First-principles data

amorphous In-Ga-Zn oxide (In:Ga:Zn = 5:1:3), In atom (bonded to 5 O; to 6 O without the defect; 2.45 Å from the defect) at interstitial H (charge +1; as a hydroxyl; nearest metals In at 2.5 Å, Ga at 2.5 Å, Zn at 2.9 Å, In at 2.9 Å and In at 3.1 Å); HSE06 on r2SCAN geometries (remark: such values missed their lab check, which had only other elements; a learned potential made the glass; includes a lasting rearrangement of the glass); ¹¹⁵In C_Q 278 MHz
amorphous In-Ga-O with In:Ga = 1:1, H atom (neighbours Ga at 1.54 Å (which has 3 O), In at 2.02 Å (6 O); nearest O at 2.27 and 2.38 Å) at an O vacancy with one H 3.2 Å away (charge -1; as H on metal; the missing O was bonded to 1 In and 2 Ga; the metals nearest to the vacant site are In at 1.7 Å, Ga at 1.7 Å, Ga at 2.2 Å, Ga at 2.6 Å and Ga at 3.5 Å); DFT-r2SCAN (remark: such values missed their lab check, which had only other elements; a learned potential made the glass; metals trap two of the electrons, and in HSE06 such forms are almost never as stable as charge +1; includes a lasting rearrangement of the glass); C_Q(²H) 0.093 MHz; EFG tensor asymmetry 0.21